Simulation summary

Formula	Space group	System	Method	Remark	Result	measured
UTcC2	Pnma	(001) surface, 5.5 Å film	DFT (r2SCAN)	-	surface energy γ 2.74 J/m²	-
PtK2As2(1 0 0) surface	#63	12.6 Å film	HISS	-	calculated band gap 0.79 eV	-
Al2CuCoRu2	#123	-	PBEsol+DMFT	-	calculated band gap 0.00 eV	-
Sn2Pd13	#2	-	hybrid DFT (HSE06)	-	calculated band gap 0.00 eV	-
TiSn2PtS8	P2/m	neutral S-on-Sn antisite (site 1 of 2), 24-atom cell	OFR2	-	DOS within ~0.4 eV of E_F 0.182 states/eV per atom	-
Co4FeGe	-	thin (100)-oriented layer, about 15 Å thick (on the ordered crystal's own axes), with Ni for the outermost Co	DFT (r2SCAN)	-	magnetization M 1.38 Bohr magnetons per atom	-
Ti5Co4Cu	P4/mmm	-	PET-OMat-S (machine-learned potential)	-	lowest ω_opt(Γ) (< 0 if imaginary) 58.34 cm-1	-
Ga4BAs3Sb2	#8	neutral vacancy on the Ga sublattice (site 2 of 4), 30-atom cell	hybrid DFT (HSE06)	-	calculated largest gap near E_F 0.727 eV; calculated electronic gap between occupied and empty levels 0.000 eV	-
Sr2Mg2ZnCu3Si4	Cm	-	hybrid DFT (HSE06)	-	calculated band gap 0.00 eV	-
VTi3GeSi7	#3	neutral vacancy on the Ti sublattice (next to 10 Si), 36-atom cell	DFT (PBEsol)	-	DOS within ~0.4 eV of E_F 0.416 states/eV per atom	-
Zn2CuP2O8	#2	-	vdW-DF-C09	-	largest atomic spin magnetic moment 0.573 Bohr magnetons	-
CuScBaSe3	#63	I on the Se site (4-fold site), 1 in 18	DFT (r2SCAN)	-	a-axis length 4.069 Å; unit-cell edge length b 14.06 Å; lattice parameter c 10.35 Å; doped-site bond distance d_avg, averaged over the 4 nearest neighbours 2.873 Å; ΔV_atom/V_atom 2.102 %	-
PdFe2Nb	#123	neutral Nb-on-Pd antisite, 32-atom cell	BEEF-vdW	-	DOS within ~0.4 eV of E_F 0.910 states/eV per atom; spin polarization near the Fermi level -55.08 %; total magnetic moment per cell 23.17 Bohr magnetons; largest atomic spin magnetic moment 1.894 Bohr magnetons	-
PdPtZrMg	#216	-	DFT (r2SCAN)	-	E_form -0.90 eV/atom	-
TaGeSb	P4/nmm	(100) surface, 7.4 Å film	r2SCAN+SOC	-	work function φ 4.47 eV	-
ordered Rb0.5K0.5AgTe	#164	Co on the Ag site, 1 in 8	DFT (PBEsol)	doubtful: the run may have ended in a false, metastable or unconverged electronic or spin state	energy of substitution 1.89 eV	-
ZnCu2Au	#25	-	DFT (r2SCAN)	-	E_form -0.10 eV/atom	-
ordered GeS0.5Te0.5(0 1 0) surface	#11	8.0 Å film	hybrid DFT (HSE06)	-	ionization potential 5.05 eV	-
L12 Fe3Ge	-	Mn on the Ge site, 1 in 8	DFT (PBEsol)	doubtful	DOS within ~0.4 eV of E_F 0.890 states/eV per atom; spin polarization near the Fermi level -41.32 %; total magnetic moment per cell 46.13 Bohr magnetons; largest atomic spin magnetic moment 2.917 Bohr magnetons	-
WTaGe(10-10) surface	#189	6.1 Å film	DFT (r2SCAN)	-	work function φ 4.68 eV	-
Rh4NiPdZn6	I4/mmm	-	MACE-MPA-0 (machine-learned potential)	-	incompressibility 150 GPa	-
FrLiHgSe2	I-4m2	(100) surface, 8.8 Å film	HSE03	-	calculated band gap 2.06 eV	-
BeO	P42/mnm	-	hybrid DFT (HSE06)	-	calculated largest gap near E_F 9.187 eV; calculated electronic gap between occupied and empty levels 9.187 eV	BeO (P63mc): band gap 10.4 eV
Al4Cu2Ti(11-20) surface	#160	7.0 Å film	PET-OMAD-S (machine-learned potential)	-	surface energy γ 1.42 J/m²	-
NbOBrI2	#12	neutral vacancy on the Br sublattice, 30-atom cell	hybrid DFT (HSE06)	doubtful: differences from other cells or methods may come from unequal k-meshes, smearings or other settings	largest atomic spin magnetic moment 0.458 Bohr magnetons	-
LaYO4	Cm	-	DFT (PBEsol)	-	lowest ω_opt(Γ) (< 0 if imaginary) 118.3 cm-1	-
Ca2BiSbO6	R3	neutral Bi interstitial, 40-atom cell	DFT (r2SCAN)	-	maximum host-atom displacement 1.754 Å	-
WNbS3Se	#1	-	GFN1-xTB (tight binding)	-	DOS within ~0.4 eV of E_F 0.603 states/eV per atom	-
inverse Heusler CoMn2Sb(1 1 0) surface	-	8.3 Å film	SCAN+rVV10	doubtful	work function φ 4.52 eV	-
Ni6SbTe2	I4mm	(100) surface, 7.5 Å film	HSE12	-	calculated band gap 0.00 eV	-
Pd2YSi(10-10) surface	#194	14.7 Å film	DFT (PBEsol)	-	work function φ 3.60 eV	-
ordered Sr1.5Ca0.5ScAg4Ge3	#42	-	PET-MAD-S 1.6 (machine-learned potential)	-	polycrystalline shear modulus in the Voigt-Reuss-Hill approximation 25.68 GPa; E_Hill 68.01 GPa; Γ-point frequency of the computational cell's topmost phonon branch 213.5 cm-1; alloy formation enthalpy from the P-4m2 parent compounds Ca2ScAg4Ge3 and Sr2ScAg4Ge3 2.245 meV/atom; VRH Poisson's ratio 0.324; speed of sound (longitudinal, polycrystalline) 3.937 km/s	-